First-principles data

compound & symmetry & system & method & remark & result \\
\hline
monoclinic KHCl2 & P21/m & - & r2SCAN+rVV10 & - & bulk modulus 10 GPa \\
trigonal In3Ga4BSb8 & P3m1 & - & DFT-r2SCAN & - & computed band gap 0.00 eV \\
orthorhombic La4PdAg3 & Pmm2 & +1.5% biaxial strain in the (001) plane, other dimensions held & BLYP & - & density of states within about 0.2 eV of the Fermi level 1.047 states/eV per atom \\
tetragonal LaYAgAl & P4mm & - & BLYP & - & density of states within about 0.2 eV of the Fermi level 0.762 states/eV per atom; mean Fermi velocity 3.005 10⁵ m/s \\
orthorhombic MgHg3S2Se2 & Fmm2 & - & DFT-r2SCAN & - & shear modulus (Hill average) 15.01 GPa; Young's modulus (Hill average) 41.20 GPa; Poisson's ratio (Hill average) 0.373; longitudinal speed of sound in a polycrystal 3.362 km/s; transverse speed of sound in a polycrystal 1.514 km/s \\
C3H5NS2 & P-1 & at 1.5 GPa & PBE0 & - & computed smallest direct gap 4.513 eV \\
hexagonal Hf3Zr3PdSb2 & P-62m & - & DFT-PBEsol & - & volume 20.9 Å³ per atom \\
monoclinic CuAuIn3 & P2/m & - & DFT-PBEsol & - & energy of formation -0.06 eV per atom \\
urea phase IV (CH4N2O) & - & at 0.5 GPa & PET-MAD-S 1.6+D3(BJ) (machine-learned potential) & doubtful: it relaxed to a cell whose proportions differ from the given one's by over 8% & volume 7.8 Å³ per atom \\
rhombohedral BaCa2Zn2CdIn & R3m & - & DFT-HSE06 & - & density of states within about 0.2 eV of the Fermi level 0.509 states/eV per atom \\
tetragonal CrAl3 & I4/mmm & +1% uniaxial strain along [001] & PBEsol+DMFT & not the ground state & largest lasting moment of a d shell in the paramagnet 2.041 μB; largest instantaneous moment of a d shell 2.691 μB \\
LiOsP2O6 & R3m & - & DFT-PBEsol & - & density 4.426 g/cm³; mean distance to the nearest neighbour 1.719 Å; lattice constant a 5.442 Å; lattice constant c 15.58 Å; mean distance from the P site to its 6 nearest neighbours 2.333 Å \\